DFT results

We ran rev-vdW-DF2 on the Mg-Rh-Sn compound Mg5Rh6Sn (C2/m, monoclinic) and found that its density of states within about 0.4 eV of the Fermi level is 0.504 states/eV per atom.
We ran MS-PBEl on Mo_Hf in AlB2-type HfB2 (P6/mmm, hexagonal) (site fraction 1/8) and found that its density of states within about 0.4 eV of the Fermi level is 0.158 states/eV per atom.